Computed values

When interstitial O near the interface of amorphous Al2O3 on amorphous SiO2 (0.1 Å into the amorphous SiO2 from interface 2, bonded to 1 Al + 1 O at charge +1, bonded to 3 Al at charge -2) is calculated with TASK (remark: one site in one model; the same calculation in HSE06 missed its lab check), the 0/-2 trap level above the valence band edge of amorphous Al2O3 is 0.52 eV.
When Ga on As's site near the interface of Al2O3 on In0.5Ga0.5As(110) (3.1 Å into the In0.5Ga0.5As from interface 1, the upper (110) face of In0.5Ga0.5As against Al2O3, at a site bonded to 2 Ga + 2 In) is calculated with HSE06 (remark: one site in one model; one charge is only metastable; this method missed its lab check), the +1/0 trap level above the valence band edge of amorphous Al2O3 is 3.99 eV, the thermodynamic transition level (+1/0), energy below the conduction band minimum of amorphous Al2O3 is 1.45 eV, the E(0/-1) − E_V, with E_V of In0.5Ga0.5As is 0.90 eV, the trap level (0/-1) below E_C of In0.5Ga0.5As is -0.38 eV, the 0/-1 trap level above the valence band edge of amorphous Al2O3 is 4.98 eV and the thermodynamic transition level (0/-1), energy below the conduction band minimum of amorphous Al2O3 is 0.46 eV.